Simulation summary

Compound	Space group	Theory	Remark	Result
Fe6SiB2	#71	r2SCAN meta-GGA	-	avg. Bader charge (Fe) 0.27 e; avg. Bader charge (Si) -0.20 e; avg. Bader charge (B) -0.71 e
DyFeGe2O7	#12	HSE06 hybrid DFT	4f levels left out	computed band gap 4.17 eV
ZnGa2TeS3	P1	r2SCAN meta-GGA	-	elastic stiffness constant C45 -2.5 GPa; elastic stiffness constant C46 1.2 GPa; elastic stiffness constant C56 2.7 GPa
Ta2NiZn3	#194	r2SCAN meta-GGA	-	imaginary dielectric function ε2 (interband only) at 3 eV 13; imaginary dielectric function ε2 (interband only) at 5 eV 7.5